Simulation summary

r2SCAN run on LaPt3Ge [Cmcm] finished: shear modulus of elasticity = 34.9 GPa, Young's modulus = 97.3 GPa, ν = 0.40, density = 13.7 g/cc, inverse volume compressibility = 156 GPa, universal anisotropy index A^U = 0.67
r2SCAN run on Y5ScS6 [C2/m] finished: shear modulus of elasticity = 49.1 GPa, Young's modulus = 127 GPa, ν = 0.29, density = 4.59 g/cc, inverse volume compressibility = 100 GPa, universal anisotropy index A^U = 2.5